{"compound": "GaAl3As4", "space_group": "P-43m", "system": "+3% biaxial strain in the (001) plane", "method": "WC", "calculated smallest direct gap [eV]": 0.861, "lab value": "unstrained Ga0.25Al0.75As (alloy, F-43m): smallest direct gap = 2.42 eV (300 K, Schottky barrier photoresponse)"}
{"compound": "PtPbF6", "space_group": "No. 148", "method": "r2SCAN meta-GGA", "calculated smallest direct gap [eV]": 2.974}
{"compound": "NaAgIn2S4", "space_group": "I-4", "method": "HSE06 hybrid DFT", "calculated smallest direct gap [eV]": 2.241}
{"compound": "Si2S3O", "space_group": "No. 5", "system": "(010) biaxial strain, ε = +1%", "method": "HSE06 hybrid DFT", "calculated smallest direct gap [eV]": 4.507, "energy relative to the unstrained cell [meV/atom]": 1.138, "mean in-plane stress, positive in tension [GPa]": 0.860}